DFT results

cubic BaTaO3 (space group Pm-3m) was studied in DFT (PBEsol), where its formation enthalpy equals -2.99 eV/atom. SiWO5 (space group Pm) was studied in RPBE (remark: doubtful: it includes the strain energy of another functional's geometry), where its formation enthalpy equals -2.00 eV/atom. trigonal ordered Si1.5Sn0.5C (space group P3m1) was studied in r2SCAN+rVV10 (remark: doubtful: it includes the strain energy of another functional's geometry), where its formation enthalpy equals 0.16 eV/atom. Within rev-vdW-DF2, Ge2InSbS5 (space group R3m) is found to have a formation enthalpy of -0.41 eV/atom. tetragonal BaIn4Si3 (space group P4/mmm) was studied in PET-MAD-S 1.6 (machine-learned potential) (remark: doubtful: it relaxed to a cell whose proportions differ from the given one's by over 8%), where its formation enthalpy equals 0.00 eV/atom. trigonal Ge2InGaTe5 (space group P3m1) was studied in r2SCAN+rVV10 (remark: doubtful: it includes the strain energy of another functional's geometry), where its formation enthalpy equals -0.17 eV/atom. Ti3NbCo8 (space group R3m) was studied in DFT (PBEsol), where its formation enthalpy equals -0.31 eV/atom. Within r2SCAN+rVV10, CoNiSi2 (space group P21) (remark: doubtful: it includes the strain energy of another functional's geometry) is found to have a formation enthalpy of -0.47 eV/atom. Bi3SbSeTe5 (space group Cm) was studied in PET-OMAD-S (machine-learned potential), where its formation enthalpy equals -0.22 eV/atom. Zn2SeTe (space group P3m1) was studied in revTPSS, where its formation enthalpy equals -0.47 eV/atom. Within DFT (PBEsol), trigonal TaSiC2 (space group P3m1) is found to have a formation enthalpy of 0.01 eV/atom. orthorhombic Pb2LaTaO6 (space group Pmm2) was studied in r2SCAN+rVV10 (remark: doubtful: it includes the strain energy of another functional's geometry), where its formation enthalpy equals -2.50 eV/atom. orthorhombic BaScInSi2 (space group Cmmm) was studied in DFT (PBE), where its formation enthalpy equals -0.31 eV/atom. cubic Ba4Sn3PbO12 (space group Im-3m) was studied in SevenNet-0 (machine-learned potential), where its formation enthalpy equals -2.10 eV/atom. cubic Cs2YAuCl6 (space group Fm-3m) was studied in SevenNet-0 (machine-learned potential), where its formation enthalpy equals -1.81 eV/atom. Within MS2, tetragonal ordered Zr0.5Ti0.5N (space group P4/mmm) is found to have a formation enthalpy of -1.78 eV/atom. Within DFT (PBEsol), cubic ordered LiTa0.5Nb0.5O3 (space group Fm-3m) is found to have a formation enthalpy of -2.58 eV/atom. Within DFT (PBE), tetragonal In4S (space group P-42_1c) (remark: doubtful: it includes the strain energy of another functional's geometry) is found to have a formation enthalpy of -0.03 eV/atom. Within MACE-MPA-0 (machine-learned potential), CrMnTe2 (space group P-3m1) (remark: doubtful: it relaxed to a cell whose proportions differ from the given one's by over 8%) is found to have a formation enthalpy of -0.11 eV/atom. Within DFT-LDA, orthorhombic MgCo2O4 (magnesium cobaltite) (space group Pmmn) (remark: doubtful: it includes the strain energy of another functional's geometry) is found to have a formation enthalpy of -1.72 eV/atom. trigonal Al5BSb6 (space group P3m1) was studied in DFT (PBEsol), where its formation enthalpy equals 0.08 eV/atom. Within DFT (PBEsol), monoclinic NiPdGe2 (space group P2_1/m) (remark: doubtful: it includes the strain energy of another functional's geometry) is found to have a formation enthalpy of -0.42 eV/atom. monoclinic RuNiSi2 (space group P2_1) was studied in rev-vdW-DF2 (remark: doubtful: it includes the strain energy of another functional's geometry), where its formation enthalpy equals -0.56 eV/atom. Cs2Cd2I3Br3 (space group R-3m) was studied in SevenNet-0 (machine-learned potential), where its formation enthalpy equals -1.22 eV/atom. HfNb (space group R-3m) was studied in DFT (PBEsol), where its formation enthalpy equals 0.23 eV/atom. Within PBE+D3(BJ), layered hexagonal aluminium nitride (initialized in the P63/mmc phase) (remark: doubtful: it includes the strain energy of another functional's geometry) is found to have a formation enthalpy of -1.38 eV/atom. In the lab, AlN (P63mc) shows a formation enthalpy of -318 kJ/mol (298.15 K). tetragonal Ba2ZrSnO6 (space group P4/mmm) was studied in DFT (PBEsol), where its formation enthalpy equals -2.83 eV/atom. Within DFT (PBE), cubic NbMnCoIn (space group F-43m) (remark: doubtful: it includes the strain energy of another functional's geometry) is found to have a formation enthalpy of 0.11 eV/atom. Within PBE+U, tetragonal Ba2ErNi3O8 (space group P4/mmm) is found to have a formation enthalpy of -2.12 eV/atom. Within revTPSS, monoclinic Nb3AsP2 (space group Cm) (ordered Cm structure with 42% unlike-atom pairs) (remark: doubtful: it includes the strain energy of another functional's geometry) is found to have a formation enthalpy of -0.94 eV/atom. monoclinic AgCoV3O8 (space group Cm) was studied in PBE+U, where its formation enthalpy equals -1.97 eV/atom. Within r2SCAN meta-GGA, Mg4SSeTe2 (space group P3m1) is found to have a formation enthalpy of -1.27 eV/atom.